Simulation summary

ωB97M-V/C-PCM//B3LYP-D4 predicts that Si-H bond oxidation by aqueous HO<sub>2</sub>⁻ (SiGe cluster model Si(GeH<sub>3</sub>)F<sub>2</sub>-H) (3 more waters included explicitly, 1 mol dm⁻³ etchant, oxidation proceeds stepwise) (remark: this method missed its lab check; probably too high, as this functional overestimates saddles with a long O-O bond) has a Gibbs energy of the second transition state relative to the separated reactants (H-O forms, Si-H breaks, O-O breaks and H transfer, 25 °C) of 20.1 kJ/mol.

r²SCAN ΔSCF on r²SCAN+rVV10 geometries gives an O atom (in Cl2HMoO2; bonded to H and Mo; donating an H bond to O) of the adsorbed product of the step O-MoOCl3* + H2O → O-MoOCl2(OH)* + HCl (earlier: MoOCl4 binds at O-H and loses Cl as HCl) on α-cristobalite SiO<sub>2</sub>(101) surface with 4.9 single silanol groups per nm² (θ = 0.61 nm⁻²) (remark: its lab check passed, but had no case like this; the product may have lower forms) a core-level O 1s binding energy (from the vacuum level of the adsorbate-free surface, calibrated to one measured line) of 537.49 eV, a core-level O 1s binding-energy shift (relative to the substrate's own line) of -0.48 eV, an initial-state part of the O 1s shift (relative to the substrate's own line) of 0.66 eV and a final-state (screening) part of the O 1s shift (relative to the substrate's own line) of -1.14 eV.

HSE06 on r²SCAN geometries gives an O atom (bonded to 1 In, 1 Ga and 2 Zn; 3.57 Å from the defect) at interstitial H (charge -1; as a hydroxyl; nearest metals Zn at 2.4 Å, In at 2.7 Å, In at 2.8 Å, Ga at 2.8 Å and Ga at 3.0 Å) in non-crystalline In–Ga–Zn oxide with [In]:[Ga]:[Zn] = 1:3:2 (remark: such values missed their lab check; a learned potential made the glass; it may ionize in a larger cell; metals trap two of the electrons, and in HSE06 such forms are almost never as stable as charge +1; the sign means little, as η is near 1) a quadrupole coupling C_Q of ¹⁷O of -2.42 MHz.

HSE06 gives the hydrogen interstitial (H<sub>i</sub>) in indium gallium zinc oxide [R3m] (ordered structure, +1 charge state) (remark: its small supercell probably lowers the symmetry) a distance from H to O (the nearest O) of 0.97 Å, a distance from H to O (the 2nd to 3rd nearest O) of 2.19 Å, a distance from H to Zn (the 2 nearest Zn) of 2.20 Å, a distance from H to Zn (the 3rd nearest Zn) of 2.24 Å, a distance from H to O (the 4th nearest O) of 2.28 Å and a distance from H to In (the nearest In) of 2.39 Å.

r2SCAN gives an O atom (bonded to 1 In and 2 Ga; 3.52 Å from the defect) at an O vacancy holding two H (charge +2; as one H on metal and a hydroxyl; the missing O was bonded to 1 In and 2 Ga; nearest metals Ga at 2.0 Å, In at 2.0 Å, Ga at 2.5 Å, Zn at 3.5 Å and Ga at 3.5 Å) in non-crystalline In–Ga–Zn oxide with [In]:[Ga]:[Zn] = 2:3:1 (remark: not checked against measurements; a learned potential made the glass; without the cell's charged background, about 0.2 eV higher per unit of positive charge; with the core hole its sign may differ) an initial-state O 1s binding-energy shift (relative to its element's mean in the defect-free film) of -0.04 eV and an initial-state O 1s binding-energy shift (relative to the same atom without the defect) of 0.13 eV.

r²SCAN+rVV10 on rescaled rev-vdW-DF2 geometries predicts that C in place of one Ta atom in the top plane of the Ta(110) surface (C relaxes off the site) (remark: the same calculation in rev-vdW-DF2 missed its lab check on pure metals) has a substitution energy (C taken from gaseous CH4 minus 2 H2, Ta returned to solid Ta) of 1.44 eV and a segregation energy (from the like site 4.6 Å deep, negative if this site is favored) of -1.68 eV.

PBE0-D3(BJ)/SMD//B3LYP-D4 gives Zr-O bond breaking by F⁻(aq) in ZrO<sub>2</sub> modeled as a ZrF<sub>3</sub>-OZr(OH)<sub>3</sub> cluster (3 additional explicit water molecules, 1 M etchant, pathway in which the metal first binds the incoming group) (remark: this method missed its lab check; the change with temperature is unreliable; the metal has fewer neighbors than in many solids, so may react far more easily than its film; the metal may hold too few waters; ωB97M-V's barriers on metals are below measured ones; forms with a further bridge, which can be much lower, were left out) a log10 of the Eyring rate per bond in s⁻¹ (80 °C, 1 mol/L of etchant) of 3.4.

r²SCAN-D4//PBE0-D3(BJ) predicts that the gas-phase reaction SiH2(NMe2)2 + H2O → SiH2(NMe2)(OH) + HNMe2 (remark: not checked against measurements; the barrier from the reactants' complex may be much higher) has an activation enthalpy at 298 K (one step, from separated reactants) of 50.2 kJ/mol.

r²SCAN+rVV10 gives pseudomorphic Fe on Cu(111) (1 monolayer) a work function of 4.91 eV, a shortest distance from the first layer to substrate Cu of 2.57 Å, a Bader charge per atom of the first layer of 0.09 e, a magnitude of the top layer's Hirshfeld spin moment per atom of 2.93 μB and a top layer's d-band centre relative to the Fermi level of -1.30 eV.

RPBE ΔSCF on r²SCAN+rVV10 geometries predicts that a C atom (in C10H10Ru; bonded to 2 C and Ru, and to Si of the surface) of reacted RuCp2 (rearranged) on bare, unpassivated NiSi(010) (space group No. 62, Pnma setting, b shortest) (θ = 0.89 nm⁻²) (remark: its lab check passed, but had no case like this; the thin slab distorts; the surface is metastable, as it has a lower form; other products may be lower) has a core-level C 1s binding energy (from the Fermi level, calibrated to one measured line) of 284.51 eV.

r²SCAN on r²SCAN+rVV10 geometries predicts that a C atom (in C6H18N3Sn; bonded to 3 H and N; C-N 1.47 Å) of the adsorbed product of the step O-H* + Sn(NMe2)4 → O-Sn(NMe2)3* + HNMe2 on hydroxylated monoclinic HfO2(001), with 7.6 bridging OH per nm² (coverage 0.95 per nm²) (remark: the product may have lower forms) has a Bader charge of C (ground state) of 0.34 e, a Bader charge of C (with the core hole, counting its charge) of -0.78 e and an adsorbate's gain of Bader electrons with the core hole (which overstates the charge transfer) of 0.15.

r²SCAN+rVV10 gives a polar o-phase (Pca21) ZrO<sub>2</sub> (010) film with 4 layers of metal ions and vacuum on both sides (polar c axis, 2 O replaced with F (2 F per O) on each face of a 27 Å² surface cell) (remark: not checked against measurements; it may have no barrier to the lower form; only metastable) a surface stress along the cell's 5.08 Å edge (positive if tensile) of 0.43 N/m, a surface stress perpendicular to the cell's 5.08 Å edge (positive if tensile) of 1.41 N/m and a magnitude of the shear surface stress along the cell's 5.08 Å edge of 0.00 N/m.